Crystal	Symmetry	System	Method	Remark	Work function [eV]
rhombohedral IrCo$_{7}$ intermetallic	R-3m	(11-20)-oriented surface, 6.3 Å thick layer	PBEsol	-	4.63
orthorhombic Ti$_{2}$Pt$_{3}$ intermetallic	Cmcm	(010)-oriented surface, 4.7 Å thick layer	r2SCAN	-	4.55
trigonal Ag$_{3}$Cu$_{2}$Al$_{3}$ intermetallic	P3m1	(11-20)-oriented surface, 5.7 Å thick layer	r2SCAN	-	4.22
SrAu2Ga2Sn	P-3m1	(11-20) surface, 9.0 Å film	HSE12s	-	3.78
tetragonal zirconium titanium nitride (Zr$_{3}$TiN$_{4}$)	I4/mmm	(100)-oriented surface, 4.5 Å thick layer	r2SCAN	-	2.51
monoclinic calcium aluminum fluoride (Ca$_{2}$AlF$_{8}$)	C2/m	(100)-oriented surface, 13.1 Å thick layer	LDA	-	7.66
Ni6AuZn5	P2/m	(001) surface, 12.5 Å film	HSE06	doubtful: the cells may differ in a second way, such as a distortion that only some of them made, so their differences needn't come from the stated change	4.54
tetragonal LaPd$_{4}$Sn$_{2}$ intermetallic	I4/mcm	(101)-oriented surface, 5.8 Å thick layer	r2SCAN	-	3.94
monoclinic Mn$_{5}$Co$_{2}$ intermetallic	C2/c	(110)-oriented surface, 7.9 Å thick layer	SOGGA	doubtful	4.36
RuIr2Si2	P-3m1	(0001) surface, 10.2 Å film	PBEsol	-	4.96
trigonal FeCoNi$_{2}$ intermetallic	P-3m1	(10-10)-oriented surface, 4.3 Å thick layer	HSE06	-	4.51
TaPt	Pmma	(110) surface, 9.5 Å film	PBEsol	-	4.51
tetragonal PdNi$_{4}$ intermetallic	I4/mmm	(100)-oriented surface, 8.9 Å thick layer	HISS	doubtful	4.26
cubic palladium nickel antimonide (PdNiSb)	F-43m	(110)-oriented surface, 10.4 Å thick layer	r2SCAN	-	4.72
tetragonal yttrium nickel copper silicide (YNiCuSi$_{2}$)	I-4m2	(100)-oriented surface, 5.9 Å thick layer	PBEsol	-	4.31
cubic iridium rhodium zinc silicide (IrRhZnSi)	F-43m	(110)-oriented surface, 10.4 Å thick layer	LDA	-	4.99
hexagonal Ca$_{2}$LaGa$_{6}$ intermetallic	P6/mmm	(10-10)-oriented surface, 6.4 Å thick layer	HSEsol	-	4.04
tetragonal Zr$_{2}$PdGa intermetallic	P4/mmm	(110)-oriented surface, 10.7 Å thick layer	LDA	-	4.08
tetragonal Ta$_{4}$RhCo intermetallic	P4/mcc	(101)-oriented surface, 7.8 Å thick layer	optPBE-vdW	-	4.47
ScIrAl2	Cmcm	(001) surface, 14.0 Å film	PBEsol	-	4.04
monoclinic VAu intermetallic	P2$_{1}$/m	(100)-oriented surface, 5.5 Å thick layer	PBEsol	-	4.48
Ba2Au2Sn	Immm	(100) surface, 9.5 Å film	LDA	-	2.58
RuIr4	I4/m	(100) surface, 15.1 Å film	HSE06	-	5.15
scandium ruthenium silicide (Sc$_{4}$Ru$_{3}$Si)	-	slab model of the (110) surface, thickness t ≈ 9 Å (ordered-cell indices), Ni substitution at the outermost Ru sites	PBEsol	-	3.92